First-principles data

Within rev-vdW-DF2, a sheet of SnGe3Se4 (P21/m) (1 layer) is found to have a directionally averaged hole effective mass (harmonic mean) of 0.201 mₑ.
Ca4PSbO (I4mm) was studied in r²SCAN, where its calculated bandgap energy equals 1.49 eV.
The (100) surface of Ga2NP (Pmn21) (7.0 Å film) was studied in MACE-MPA-0+D3(BJ) (machine-learned potential), where its surface energy σ equals 0.78 J m⁻².
Ga substituting for Zn in Mg3Zn2O5 (Immm) (1 in 10) was studied in GGA-PBE, where its substitutional energy equals 0.95 eV.
A sheet of BN (boron nitride) (No. 187) (2 layers) was studied in r2SCAN+rVV10 (remark: doubtful), where its electron affinity χ equals 1.02 eV. Experiment gives BN (cubic, F-43m) an electron affinity of -0.3 eV.
Na3SbSe2S2 (Fmm2) was studied in GGA-PBE, where its static dielectric constant ε_0 equals 16.3.
ScV₂N₂Br (No. 187) was studied in GGA-PBEsol, where its DOS near E_F (about ±0.4 eV) equals 0.773 states/eV per atom.
The (010) surface of HfMoAs4 (Cm) (5.0 Å film) was studied in GGA-PBEsol, where its nearest-neighbor distance averaged over all atoms equals 2.532 Å, its distance between the top and bottom atomic planes of the slab equals 3.648 Å and its minimum atomic pair distance r_min equals 2.453 Å.
Within SevenNet-l3i5 (machine-learned potential), Ti₅CoIn₂N₂ (No. 139) (remark: not the ground state; doubtful: the cell and its end members may not have kept one structure) is found to have an energy of mixing ΔE_mix (reference states: Ti₃InN and Co₃InN, both in space group Pm3̄m) of 31.38 meV atom⁻¹.
Within MACE-MPA-0 (machine-learned potential), Hf₂CO (No. 166) is found to have a C44 of 93.09 GPa, a Hill-averaged Poisson ratio of 0.280, a polycrystalline P-wave velocity of 5.241 km/s, a transverse sound velocity v_t of the polycrystalline aggregate of 2.899 km/s and a Debye temperature (elastic) of 417.8 K.
α-zirconium (101̄1) (No. 194) (12.1 Å film) was studied in r²SCAN (remark: doubtful: it includes the strain energy of another functional's geometry), where its surface energy σ equals 1.72 J m⁻². In the lab, Zr (α (hcp), P63/mmc) shows a mean surface energy of 1.9 J/m².
Within GGA-PBE, a neutral Al-on-In antisite (site 1 of 3) in In3AlO6 (R3) (40-atom cell) is found to have an average outward movement of the atoms coordinating the defect site of -0.178 Å and a displacement d_max of the most displaced host atom of 0.250 Å.
The (10-11) surface of C4Si (R-3m) (7.1 Å film) was studied in PET-OMAD-S (machine-learned potential), where its surface energy σ equals 1.89 J m⁻².
Sr₄AlGa₃Si₄H₄ (No. 156) was studied in LDA (remark: doubtful: it includes the strain energy of another functional's geometry), where its energy of mixing ΔE_mix (reference states: SrAlSiH and SrGaSiH, both in space group P3m1) equals 1.483 meV atom⁻¹.
Within LDA, a sheet of Ta2PdS6 (C2/m) (2 layers) is found to have an electron work function of 5.83 eV.
Within GGA-PBEsol, Ca6Cu3Al19Sn2 (P1) (close pair) is found to have a DOS near E_F (about ±0.4 eV) of 0.294 states/eV per atom and a pair interaction energy (negative = attractive) of 0.430 eV.
Li2ICl (P4/mmm) was studied in GGA-PBE, where its average high-frequency dielectric constant equals 3.493, its mean long-wavelength refractive index equals 1.869 and its refractive index difference n_e − n_o equals -0.040.
CsAg₃S₂ (100) (No. 12) (21.9 Å film) was studied in PET-OMAD-S+D3(BJ) (machine-learned potential), where its surface energy σ equals 0.92 J m⁻².
Within PBE0@PBE, Al₂BN₃ (100) (No. 36) (13.4 Å film) is found to have an electron affinity χ of 1.43 eV.
The (110) facet of ZnTe (zinc telluride) (13.1 Å film) was studied in PBE0@PBE, where its electron affinity χ equals 3.04 eV. Experiment gives ZnTe (cubic, F-43m) an electron affinity of 3.5 eV.
Within r2SCAN+D3(BJ), Nb4S3Se4Te (Cm) is found to have a DOS near E_F (about ±0.4 eV) of 0.646 states/eV per atom.
A sheet of CrFeBr₆ (No. 146) (2 layers) was studied in LDA (remark: not the ground state), where its electron affinity χ equals 6.27 eV.
YZnSiN₃ (No. 9) was studied in GGA-PBEsol, where its m_e* equals 0.63 mₑ.
Within PET-OMat-S (machine-learned potential), CoNiCu (Imm2) is found to have a frequency of the lowest Γ-point optical mode (negative values denote imaginary frequencies) of 166.0 cm^-1.